First-principles data

compound & symmetry & case & method & remark & net moment [μB per atom] \\
\hline
Ca2MnI6 & R-3, #148 & - & rVV10 & - & 0.56 \\
VRuO3 & P-1, #2 & - & DFT-PBEsol & - & 0.19 \\
Fe3Co2Pt (10-10) surface & P-3m1, #164 & 3.5 Å film & DFT (r2SCAN) & doubtful & 2.35 \\
Mn2Pt5Zn & Pbam & (100) surface, 10.9 Å film & DFT-PBEsol & - & 1.08 \\
TmAuSn (110) surface & F-43m, #216 & 4.7 Å film & DFT-PBEsol & - & 0.47 \\
CrPt5 (110) surface & P4/mmm, #123 & 3.8 Å film & hybrid DFT (HSE06) & doubtful: the cells may differ in a second way, such as a distortion that only some of them made, so their differences needn't come from the stated change & 0.36 \\
GdSi & - & (010) film, about 8 Å thick, with Ti for the outermost Gd & HISS & - & 2.24 \\
ScVP2O8 & C2/m, #12 & - & DFT (r2SCAN) & - & 0.17 \\